First-principles data

the reaction Mo(CH2CHCH2)(Cp)* → Mo(Cp)* + CH2CHCH2* on Mo(110) was studied in harmonic transition-state theory on RPBE//rev-vdW-DF2 (remark: an adsorbate's ring lies on the surface, and has nearly left its metal), where its log10 of the backward rate constant in s⁻¹ (300 °C, per site at unit coverages) equals 9.5.

the homogeneous gas-phase protolytic reaction between WF<sub>3</sub>I<sub>3</sub> and HI producing WF<sub>2</sub>I<sub>4</sub> and HF was studied in transition-state theory with Eckart tunneling on ωB97M-V//ωB97X-D3(BJ) (remark: this method missed its lab check on rates), where its log10 of the rate constant in cm³ molecule⁻¹ s⁻¹ (100 °C, high-pressure limit) equals -25.8, its log10 of the rate constant in cm³ molecule⁻¹ s⁻¹ (200 °C, high-pressure limit) equals -23.4, its log10 of the rate constant in cm³ molecule⁻¹ s⁻¹ (300 °C, high-pressure limit) equals -21.8 and its log10 of the rate constant in cm³ molecule⁻¹ s⁻¹ (400 °C, high-pressure limit) equals -20.6.

Within optB88-vdW//rev-vdW-DF2, the reaction CH3CO* → CH2CO* + H* on Al/Ru-terminated RuAl(110) (remark: not checked against measurements) is found to have a reaction energy (each species adsorbed separately) of 0.10 eV.

Within RPBE on r²SCAN geometries, the In interstitial in TiN in Fm-3m (remark: not checked against measurements; it pushes an atom of Ti off its site) is found to have a solution energy (against bulk In) of 14.01 eV.

the reaction AlH(N(CH3)3)* → AlH* + N(CH3)3* on Al/Cu-terminated θ-CuAl2(101) was studied in rev-vdW-DF2 (remark: this method missed its lab check), where its activation barrier from the adsorbed reactant equals 0.78 eV.

A Zn atom (bonded to 5 O; 2.41 Å from the defect) at interstitial H (charge +1; as a hydroxyl; nearest metals Ga at 2.4 Å, Zn at 2.4 Å, Zn at 2.7 Å, In at 3.0 Å and In at 3.2 Å) in amorphous indium gallium zinc oxide with an atomic ratio of In:Ga:Zn = 3:1:1 was studied in r2SCAN (remark: such values missed their lab check; a learned potential made the glass), where its quadrupole coupling C_Q of ⁶⁷Zn equals 10.5 MHz and its field-gradient asymmetry η equals 0.20.

Within DD-r²SCAN + one-dimensional multiphonon theory with HSE06 coupling, a complex of a Si-on-C antisite defect and the H interstitial in 4H-SiC (h configuration on the C sublattice, M(q = +1) = 0 μ_B, M(q = 0) = 1 μ_B, with the q = +1 state metastable) (remark: one charge is never the lowest (negative U); one vibration describes it poorly; from an extrapolated curve; near or past the s-wave limit, so it only shows fast capture; such values missed their lab check badly, and real capture can be far faster) is found to have a direct multiphonon capture cross-section at 300 K (electron capture at charge +1) of 7.3e-13 cm².

the reaction WOF4* → WOF3* + F* on Si-terminated tetragonal WSi2(112) precovered with 12.1 O per nm² (1.24 nm² cell) was studied in harmonic transition-state theory on optB88-vdW//rev-vdW-DF2 (remark: the same calculation in rev-vdW-DF2 missed its lab check on clean surfaces' barriers; the surface itself rearranges; an adsorbed state may be short-lived; it may split as it lands; the barrier may be too high, as the path starts above the reactants' lowest state; the layer rearranges into a higher form than its reference, and a lower one may exist; may include a further rebuilding of the surface; DFT didn't follow the whole path; an earlier saddle may be higher), where its log10 of the forward rate constant in s⁻¹ (200 °C) equals 0.9, its log10 of the forward rate constant in s⁻¹ (300 °C) equals 2.9 and its log10 of the forward rate constant in s⁻¹ (400 °C) equals 4.4.

The ligand transfer F* + AlCl(CH3)2 → Cl* + AlF(CH3)2, which hands Cl to a top Zr atom (originally bonded to 5 F and 3 O; already with 2 Cl in place of as many F) on fluorinated monoclinic ZrO<sub>2</sub>(-111) surface at a F coverage of 18.0 nm⁻² (1.33 nm² slab cell) was studied in r²SCAN+rVV10 (remark: the starting surface has a lower form; the surface is metastable, as it has a lower form), where its zero-point correction to the activation barrier (from the adsorbed state) equals 0.00 eV, its zero-point correction to the transition-state energy (relative to the separated reactants) equals 0.05 eV and its zero-point correction to the adsorption energy before reaction equals 0.05 eV.

the splitting of surface-bound Al(CH<sub>3</sub>)<sub>2</sub>Cl into surface-bound Al(CH<sub>3</sub>)<sub>2</sub> and Cl on the Al/Ir-terminated (110) face of IrAl already carrying 3.9 adsorbed aluminum atoms per square nanometer (slab cell with a surface area of 1.02 nm²) was studied in harmonic transition-state theory on optB88-vdW//rev-vdW-DF2 (remark: the same calculation in rev-vdW-DF2 missed its lab check on clean surfaces' barriers; may be too fast, as any rise to the separated fragments isn't counted), where its log10 of the reaction probability per collision from the gas (300 °C) equals 0.0.

A Ga atom (bonded to 4 O; 1.57 Å from the defect) at an O vacancy with one H 2.9 Å away (charge -1; as H on metal; the missing O was bonded to 3 Ga; the metals nearest to the vacant site are Ga at 1.3 Å, Ga at 1.6 Å, Ga at 2.6 Å, Ga at 3.5 Å and Ga at 3.5 Å) in Ga<sub>2</sub>O<sub>3</sub> (amorphous) was studied in HSE06 on r²SCAN geometries (remark: such values missed their lab check; a learned potential made the glass; metals trap two of the electrons), where its quadrupole coupling C_Q of ⁷¹Ga equals 23.0 MHz.

Within r2SCAN, the B interstitial in MgZn<sub>7</sub>Se<sub>8</sub> in F-43m (atomically ordered alloy) is found to have a distance from the B atom to its nearest neighbour, Zn (charge +1) of 1.94 Å, a distance from the B atom to its nearest neighbour, Se (charge 0) of 1.87 Å and a distance from the B atom to its nearest neighbour, Se (charge -1) of 1.94 Å.

Within PBEsol on HSE06 geometries, a complex of Zr at the Al position and the H interstitial in wurtzite AlN in P6<sub>3</sub>mc (charge -1, spin 1/2, about Cs symmetry, nucleus: Al with 4 N at 1.81 to 1.90 Å, 3.23 Å from the atom with the most spin, mean of 2 alike) (remark: the isotropic part lacks core polarization) is found to have an isotropic ²⁷Al hyperfine coupling a of 63.3 MHz and an axial ²⁷Al hyperfine coupling b (A∥ = a + 2b) of 2.28 MHz.

Within PBE0-D3(BJ)//ωB97X-D3(BJ), the gas-phase ion-pair formation e⁻ + NbO(OH)(OiPr)2 → NbO(OH)(OiPr)⁻ + OiPr⁺ (rearranged) + e⁻ (remark: not checked against measurements) is found to have a thermochemical threshold energy at 0 K of 9.47 eV.

the exchange reaction TaH<sub>2</sub>Cl<sub>3</sub>(g) + AlH<sub>3</sub>(g) → TaH<sub>3</sub>Cl<sub>2</sub>(g) + AlH<sub>2</sub>Cl(g) was studied in collision-limit rate theory on r²SCAN-D4//ωB97X-D3(BJ) (remark: not checked against measurements; no saddle was found, and the real rate may be far lower; the pair may be trapped as a complex), where its log10 of an upper bound on the rate constant in cm³ molecule⁻¹ s⁻¹ (100 °C, high-pressure limit) equals -9.4, its log10 of an upper bound on the rate constant in cm³ molecule⁻¹ s⁻¹ (200 °C, high-pressure limit) equals -9.3, its log10 of an upper bound on the rate constant in cm³ molecule⁻¹ s⁻¹ (300 °C, high-pressure limit) equals -9.3 and its log10 of an upper bound on the rate constant in cm³ molecule⁻¹ s⁻¹ (400 °C, high-pressure limit) equals -9.3.

interstitial H in amorphous Sn-Zn-O with an Sn/Zn atomic ratio of 1/1 (averaged over O sites with 2 Sn + 1 Zn neighbours) was studied in r2SCAN (remark: a learned potential made the glass; not checked against measurements), where its energy relative to the average O site (charge +1) equals -0.02 eV.

Within r²SCAN-D4/SMD//B3LYP-D4 with 12 explicit outer waters, [La(C<sub>6</sub>H<sub>5</sub>O<sub>7</sub>)(H<sub>2</sub>O)<sub>6</sub>] = [La(C<sub>6</sub>H<sub>5</sub>O<sub>7</sub>)(OH)(H<sub>2</sub>O)<sub>5</sub>]⁻ + H⁺ in aqueous solution (ligand, in any protonation state: citrate) (remark: the same calculation in ωB97M-V/SMD missed its lab check; the method's mean absolute error on like measurements is 2.6 log units) is found to have a pKa at 25 °C of 10.3.

the reaction Ni(EtCp)2(g) + 1/2 [Al(N(CH3)2)3]2(g) → NiAl(s) + 2 cyclo[C(CHCH3)CHCHCHCH](g) + 3/2 HN(CH3)2(g) + 3/2 CH3NCH2(g) + H2(g) was studied in optB88-vdW//rev-vdW-DF2 (remark: this method missed its lab check, putting depositions too far uphill), where its electronic reaction energy equals 3.84 eV, its reaction free energy with each gas at 1 bar (200 °C) equals -0.07 eV, its reaction free energy with each gas at 1 bar (300 °C) equals -0.79 eV and its reaction free energy with each gas at 1 bar (400 °C) equals -1.50 eV.

Ir migration by the vacancy mechanism in RhAl in Pm-3m (starting from Ir on Al's site and a vacancy of Al, whose lowest pair has Ir moved to Rh's site) was studied in PBEsol on r²SCAN geometries (remark: not checked against measurements; the host rearranges differently round the pair and the lone vacancy), where its solute-vacancy binding energy (positive if they attract) equals 0.25 eV.

Within RPBE//r²SCAN+rVV10, the ligand transfer F* + AlCl(CH3)2 → Cl* + AlF(CH3)2, which hands Cl to a top Mg atom (originally bonded to 5 F) on MgF<sub>2</sub>(110) slab (1.58 nm² slab cell) (remark: r2SCAN+rVV10 missed its lab check on barriers; no saddle was found; the ligand ends on another atom) is found to have an activation barrier (from the adsorbed state) of 1.19 eV.

breakdown of CoH(PF<sub>3</sub>)<sub>3</sub> already adsorbed on cobalt (0001) into CoH(PF<sub>3</sub>)<sub>2</sub>* and PF<sub>3</sub>* was studied in rev-vdW-DF2 (remark: this method missed its lab check), where its activation barrier from the adsorbed reactant equals 0.47 eV.

Within r²SCAN+rVV10, S-covered Ag(111) at a coverage of 3.5 S atoms/nm², starting from the clean surface (0.86 nm² slab cell) is found to have a number of broken back bonds in the cell of 0.

Within HSE06 on r²SCAN geometries, an O atom (bonded to 1 In and 3 Zn; 3.74 Å from the defect) at interstitial H (charge -1; as a hydroxyl; nearest metals Zn at 2.3 Å, Zn at 2.5 Å, Zn at 2.5 Å, Zn at 2.6 Å and Zn at 2.9 Å) in amorphous indium gallium zinc oxide with an atomic ratio of In:Ga:Zn = 1:1:4 (remark: such values missed their lab check; a learned potential made the glass; metals trap two of the electrons, and in HSE06 such forms are almost never as stable as charge +1; includes a lasting rearrangement of the glass) is found to have a quadrupole coupling C_Q of ¹⁷O of -2.04 MHz.

a near-interface Si vacancy, SiO<sub>2</sub> on relaxed (001) Si<sub>0.5</sub>Ge<sub>0.5</sub> (4.9 angstroms inside the Si<sub>0.5</sub>Ge<sub>0.5</sub> from interface 2, at a site with 2 Ge and 2 Si bonds) was studied in TASK (remark: one site in one model; shallow levels aren't counted; the defect moves or rebonds away from this site; its rebonding leaves an atom further out short of a bond), where its stable charge with the Fermi level at the VBM of Si0.5Ge0.5 equals 0.00 e and its stable charge with the Fermi level at the CBM of Si0.5Ge0.5 equals -2 e.